ordered Ba0.5Sr0.5CeO3 [Pmn21, orthorhombic] by r²SCAN -> bulk elastic modulus 120 GPa
SrRh2Si2 [I4/mmm, tetragonal], non-spin-polarized by r²SCAN -> bulk elastic modulus 92 GPa